With r2SCAN ΔSCF on r2SCAN+rVV10 geometries, we obtain for a surface Hf atom (bonded to 4 O and 2 F, and to S of the adsorbate; 1.0 Å below the adsorbate-free surface's top heavy atom) beside intact adsorbed H2S on fluorinated monoclinic HfO2(001) surface with 7.6 bridging F atoms per nm² (surface coverage 0.95 nm⁻²) (remark: its lab check passed, but had no case like this; one of several forms of this termination; the surface is metastable, as it has a lower form; its calibration, in a metal, may not carry over; less sure for a transition metal in a compound) an EB(Hf 4f7/2) (adsorbate-free surface E_vac = 0, calibrated to one experimental line) of 22.61 eV.